Compound & Symmetry & System & Method & Remark & ΔH$_{f}$ [eV atom⁻¹] \\
\hline
TiWCu2 & P4mm & - & DFT-PBEsol & - & 0.2 \\
Sc3GaN & Pm-3m & - & DFT-PBEsol & - & -1.3 \\
Ge$_{2}$LaO$_{6}$Ta & #123 & - & LAK & doubtful: it includes the strain energy of another functional's geometry & -1.7 \\
As$_{2}$TiZr & #187 & P$\bar{6}$m2 ordering, 9% unlike pairs & LAK & doubtful: it includes the strain energy of another functional's geometry & -1.0 \\